At the r²SCAN molecular dynamics level, the recoil ejection of O from the surface of amorphous SiO2 with 1.4 free OH groups per nm² (kick along the outward normal to the O atom, which has 2 O-Si bonds to the surface and lies 0.64 Å below the highest atom, 1.45 nm² cell at 0 K) (remark: not checked against measurements; a learned potential made the glass) shows a minimum recoil kinetic energy needed to escape the surface of 11.0 eV and a ratio of threshold recoil energy to frozen-atom removal energy of 1.18. According to r²SCAN molecular dynamics, the recoil ejection of Cl from the surface of Si(100)-(2×1), with one H on each dimer atom, then modified (H replaced by Cl: 0.8 per nm²) (kick along the outward normal to the Cl atom, which has 1 Cl-Si bond to the surface and is outermost, 1.18 nm² cell at 0 K) (remark: this method missed its lab check on differences between elements' cohesive energies) has a minimum recoil kinetic energy needed to escape the surface of 4.93 eV and a ratio of threshold recoil energy to frozen-atom removal energy of 1.19.